Calculated properties

DFT (r2SCAN) gives Mg₆Ti₉N₁₆ [R3̄m] a shear modulus of 157 GPa and a Young's modulus of 377 GPa.